At the DD-r2SCAN level, V$_\text{Sn}$ in rutile tin(IV) oxide (P4$_2$/mnm) (overall spin moment 0 μB when the defect charge is 0, 1 μB when it is -1, metastable arrangement when it is 0) (remark: the same atoms are lower as another defect; a lower electronic state was found; one vibration describes it poorly; such values missed their lab check) shows a Huang Rhys factor (charge 0, from the geometry of charge -1) of 24, an effective phonon energy (charge 0, along the 0/-1 configuration coordinate) of 76 meV and an effective phonon energy (charge -1, along the 0/-1 configuration coordinate) of 36 meV.

According to r2SCAN+rVV10, Sn-doped polar orthorhombic Hf$_{0.5}$Zr$_{0.5}$O$_2$ (Pca2₁) with Sn on 6.25% of cation sites ((111) film, +2% epitaxial strain, one Hf$_{15}$Zr$_{15}$Sn$_2$O$_{64}$ SQS supercell) has a density of 8.022 g/cm³ and an effective polar phonon frequency of 286 cm-1.

At the r2SCAN level, Al$_\text{i}$ in wurtzite aluminium nitride (Cs-symmetric defect, net charge +3) shows a bond length Al-N (the shortest at the defect) of 1.824 Å and a net spin moment of 0 μB.

According to PBEsol ΔSCF on r2SCAN+rVV10 geometries, an N atom (in C2H6N; bonded to 2 C, and to Si of the surface) of reacted Zr(NMe2)4 (split into C6H18FN3Zr (with F from the slab, with no bond to the surface) and C2H6N (on Si)) on β-Si$_3$N$_4$(0001) surface with 6.0 F and 6.0 NH per nm² (areal coverage of 0.67 per square nanometer) (remark: its lab check passed, but had no case like this; other products may be lower) has a core-level N 1s binding energy (from the vacuum level of the adsorbate-free surface, calibrated to one measured line) of 403.90 eV and a core-level N 1s binding-energy shift (relative to the substrate's own line) of 1.10 eV.

At the r2SCAN+rVV10 level, the band of the bend of OH bonded to Si (the lower in wavenumber of 2 such; 2 modes per cell) at the reacting site before the step O-H* + O-HfBr3* → (O)2HfBr2* + HBr (earlier: HfBr4 binds at O-H and loses Br as HBr) on a-SiO$_2$ (4.1 OH/nm²) (slab model with a cell area of 1.5 nm²) (remark: such values missed their lab check in r2SCAN+rVV10; one small patch, and a learned potential made the glass) shows a harmonic wavenumber of the band's lowest mode of 868 cm-1 and a harmonic wavenumber of the band's highest mode of 874 cm-1.

According to PBE0-D3(BJ)/SMD//B3LYP-D4, the aqueous oxidation of the Si-Si bond of Si(NH2)3-SiH3 (a cluster model of silicon-rich nitride) by HO2⁻ (3 further explicit waters, etchant at 1 mol/L, multistep oxidation) (remark: this method missed its lab check; the change with temperature is unreliable) has a log10 of the Eyring rate per bond in s⁻¹ (80 °C, 1 mol/L of etchant) of 5.1.

According to ωB97M-V//ωB97X-D3(BJ), the gas-phase dissociation CoCl2(thf)⁺ → CoCl(thf) + Cl⁺ (thf: tetrahydrofuran) (remark: not checked against measurements) has a dissociation energy at 0 K of 7.81 eV.

According to PBEsol, Zn replacing Si at a (011) twin boundary in NiSi (MnP-type) (solute coverage 1.51 atoms/nm²) (remark: not checked against measurements; the solute's site lies off the boundary plane) has a segregation energy from the same sort of site in bulk NiSi (negative if bound) (most stable site) of 0.09 eV.

At the RPBE on PBEsol geometries level, substitutional Os on the Ta site at the 1/2⟨111⟩ 71° mixed dislocation in Ta (elemental tantalum) (Im$\bar{3}$m) (b = 1/2⟨111⟩, ξ ∥ ⟨111⟩, (110) glide plane, defect repeated periodically every 8.5 Å along the line) (remark: the same calculation in r2SCAN missed its lab check) shows a binding energy to the dislocation (positive if they attract) of 0.22 eV.

At the RPBE//rev-vdW-DF2 level, CH$_3$CH(CH$_3$)OH* → CH$_3$C(CH$_3$)OH* + H* on Ru(0001) already carrying 11.8 × 10¹⁴ F adatoms/cm² (periodic surface cell of 1.02 square nanometres) (remark: the barrier may be too high, as the path starts above the reactants' lowest state; the barrier may be too low, as DFT didn't follow the whole path; any barrier to entering the layer is left out) shows an energy of the transition state relative to the gas-phase reactant of 1.03 eV.

At the r2SCAN ΔSCF on r2SCAN+rVV10 geometries level, a surface Ti atom (bonded to 8 Si, and to Cl of the adsorbate; 0.1 Å above the adsorbate-free surface's top heavy atom; one of 3 alike) beside reacted WCl6 (split into Cl3W (on Si and Ti) and 3 × Cl (on Ti)) on clean C54-TiSi$_2$(001) slab (areal coverage of 0.64 per square nanometer) (remark: its lab check passed, but had no case like this; the thin slab distorts; the surface is metastable, as it has a lower form; other products may be lower) shows a core-level Ti 2p3/2 binding-energy shift (relative to the substrate's own line) of 0.89 eV, an initial-state part of the Ti 2p3/2 shift (relative to the substrate's own line) of 1.12 eV and a final-state (screening) part of the Ti 2p3/2 shift (relative to the substrate's own line) of -0.23 eV.

According to PBEsol on r2SCAN geometries, Zr in solid solution in AlMo$_3$ (Pm$\bar{3}$n) (chemical potentials bounded by the elemental phases or spontaneous vacancy formation, competing compounds not considered) (remark: the same calculation in r2SCAN missed its lab check; this route is in doubt) has an equilibrium activation energy of diffusion by Mo vacancies, from its most stable site (Mo-rich) of 6.65 eV and an equilibrium activation energy of diffusion by Mo vacancies, from its most stable site (Al-rich) of 6.33 eV.

At the PBEsol ΔSCF on HSE06 geometries level, a Hf atom (bonded to 5 O at 2.07 to 2.31 Å and 1 Hf at 3.16 Å; 1.8 Å from the defect's centre; 1.6 Å into the monoclinic HfO2 from the interface) at an O vacancy (charge -1; spin moment 1 μB; 0.8 Å into the monoclinic HfO2 from the interface) in a stack of monoclinic HfO$_2$(001) slab supported on non-crystalline SiO$_2$ (remark: atoms' shifts narrowly missed their lab check; one small model of the interface; the mean of any spin-split line; the frozen core made Hf's shifts 21% too large in test molecules) shows a core-level Hf 4f binding-energy shift (relative to the mean line inside the monoclinic HfO2 without the defect) of -1.45 eV.

At the rev-vdW-DF2 level, H$_2$O(ads) → OH(ads) + H(ads) on Al-terminated Ni$_2$Al$_3$(10$\bar{1}$1) shows a O-H distance in the transition state (breaking bond) of 1.28 Å, a magnitude of the transition state's imaginary frequency (rigid slab) of 1340 cm-1, a net Bader charge on the adsorbate in the transition state of -0.74 e and a zero-point correction to the forward barrier of -0.17 eV.

At the HSE06 on r2SCAN geometries level, a Ga atom (bonded to 4 O; 3.60 Å from the defect) at interstitial H (charge -1; as a hydroxyl; nearest metals Zn at 2.3 Å, Zn at 2.4 Å, In at 2.4 Å, Zn at 2.5 Å and Ga at 3.3 Å) in amorphous InGaZnO_x (In/Ga/Zn molar ratio 2/1/2) (remark: such values missed their lab check; a learned potential made the glass; it may ionize in a larger cell; metals trap two of the electrons, and in HSE06 such forms are almost never as stable as charge +1; the sign means little, as η is near 1) shows a quadrupole coupling C_Q of ⁷¹Ga of -8.6 MHz.

According to HSE06 on r2SCAN geometries, an H atom (neighbours Ga at 1.65 Å (which has 3 O), Zn at 1.84 Å (3 O); nearest O at 2.59 and 2.71 Å) at an O vacancy holding one H (charge +1; as H on metal; the missing O was bonded to 2 Ga and 1 Zn; nearest metals Zn at 1.9 Å, Ga at 2.0 Å, Ga at 2.5 Å, Ga at 3.1 Å and Ga at 3.2 Å) in amorphous Ga-Zn mixed oxide with a molar Ga-to-Zn ratio of 2:1 (remark: such values missed their lab check, which had only other elements; a learned potential made the glass) has a quadrupole coupling C_Q of ²H of 0.063 MHz and a field-gradient asymmetry η of 0.33.